Computed values

Calculations on TiAl3O6 (R3) (+2.25% biaxial strain in the (0001) plane) with MACE-MPA-0 (machine-learned potential) yield a volume of 9 Å³/atom. Calculations on GaAlSb2 (P4/mmm) with PBEsol yield a calculated band gap of 0.0 eV. With PBE, we obtain for GaScO3 (I4/mcm) (remark: doubtful) a hole mass (harmonic mean over directions) of 2.034 m_e. Calculations on Ga2In2As3Sb (Pm) with PET-MAD-S 1.6 (machine-learned potential) (remark: without LO-TO splitting) yield a highest zone-center phonon frequency of 249 cm-1. With LDA, we obtain for InAlSb2 (P-4m2) (-1.5% biaxial strain in the (001) plane) a lowest optical phonon at the zone centre (negative if imaginary) of 43.94 cm⁻¹. With PET-MAD-S 1.6 (machine-learned potential), we obtain for TiSi (Fm-3m) a formation energy of -0.5 eV/atom. In experiments on TiSi (orthorhombic, Pnma), the formation enthalpy is -39.2 kcal/mol. Calculations on a free-standing 2D crystal of SnHfS2Te2 (+1.5% uniaxial strain in its plane, at right angles to a shortest lattice vector) with PBEsol (remark: doubtful) yield an energy relative to the unstrained cell of 1.279 meV/atom. Calculations on MgPbS2 (Pmmn) (+2% uniaxial strain along [100], other dimensions held) with PBEsol yield a mean distance to the nearest neighbour of 2.678 Å, a shortest distance from S to its first shell of neighbours of 2.614 Å and a longest distance from S to its first shell of neighbours of 3.072 Å.